Simulation summary

| compound | symmetry | method | density of states within about 0.2 eV of the Fermi energy [states/eV per atom] | electron spin polarization in an energy window around E_F [%] | largest local spin magnetic moment μ_spin [μB] |
|---|---|---|---|---|---|
| MnHg3S2Te2 | R-3m | DFT-PBEsol | 0.484 | 25.62 | 4.153 |